Computed values

formula & symmetry & theory & density of states within about 0.2 eV of the Fermi level [states/eV per atom] \\
\hline
Nb$_3$MoCo$_3$Al & P-6m2, No. 187 & HSE & 0.535 \\
ordered Ta$_3$Ga$_{0.5}$Al$_{0.5}$ & P-6m2, No. 187 & vdW-DF-C09 & 1.368 \\